DFT results

formula; symmetry; method; calculated band gap Eg [eV]; experiment
orthorhombic bismuth tantalate; Pbcn, #60; DD-r2SCANH with spin-orbit coupling; 3.90; BiTaO4 (phase not stated): band gap 2.7 eV
monoclinic lead tantalum oxide Pb6Ta8O25; C2, #5; HSE06; 0.86; -
TlBa7(O2)8; Fmm2; PBE0; 1.85; -
rhombohedral barium zinc oxide Ba3ZnO4; R-3c, #167; HSE06; 3.48; -